First-principles data

Within r²SCAN, an O atom (bonded to 1 In and 4 Zn; 2.88 Å from the defect) at interstitial H (charge +1; as a hydroxyl; nearest metals In at 2.5 Å, In at 2.6 Å, Ga at 2.6 Å, Zn at 2.7 Å and In at 2.7 Å) in a-In–Ga–Zn–O with cation ratio In:Ga:Zn = 2:1:3 (remark: not checked against measurements; a learned potential made the glass; without the cell's charged background, about 0.2 eV higher per unit of positive charge; with the core hole its sign may differ) is found to have an initial-state O 1s binding energy relative to the average for oxygen in the defect-free film of 0.91 eV and an initial-state chemical shift of the O 1s XPS binding energy from the same atom's defect-free value of 0.14 eV. Within r²SCAN on HSE06 geometries, a Sc–Y defect pair (Sc(Hf)–Y(Zr)) in ordered Hf0.5Zr0.5O2 (space group Pc) (polar orthorhombic phase, Hf and Zr in alternate (001) planes, charge -1, spin 1/2, about C1 symmetry, nucleus: Sc with 7 O at 2.11 to 2.33 Å, part of the defect, 2.12 Å from the atom with the most spin) (remark: transition-metal guests' couplings missed their lab check; this charge is never the stable one) is found to have a ⁴⁵Sc isotropic hfc constant of -17.0 MHz and an anisotropic hyperfine constant b of ⁴⁵Sc (A∥ = a + 2b) of 0.10 MHz. Within PBEsol, Y,V-codoped polar orthorhombic ZrO2 (Pca2₁) with 6.25% Y and 6.25% V on the cation sites (stress-free, one quasi-random Zr28Y2V2O64 cell, single domain, axis 1 the long one and 3 along the polarization as counted from fluorite) (remark: not checked against measurements) is found to have a stiffness coefficient C11 of 301 GPa, a stiffness coefficient C22 of 340 GPa, a stiffness coefficient C33 of 349 GPa, a stiffness coefficient C23 of 119 GPa, a stiffness coefficient C13 of 97 GPa and a stiffness coefficient C12 of 116 GPa. A free-standing (111) slab, 0.64 nm thick, of tantalum carbide (space group Fm-3m) (5 atomic layers, both faces Ta-terminated, 300 K, current along [10-1], by projection on atomic spheres) was studied in r²SCAN, where its relative contribution of atomic layer 1 from the top (tantalum) to the ballistic conductance equals 36.5 %, its relative contribution of atomic layer 2 from the top (carbon) to the ballistic conductance equals 3.6 % and its relative contribution of atomic layer 3 from the top (tantalum) to the ballistic conductance equals 19.8 %.